Simulation summary

## La2GeTe4 [C2/m, No. 12]
r2SCAN+rVV10 results
volume: 32.3 Å³ per atom

## MoMn2C [C2/c, No. 15]
DFT (r2SCAN) results
density: 7.47 g/cm³
cohesive energy: 4.92 eV/atom
states at Fermi level: 0.652 per eV per atom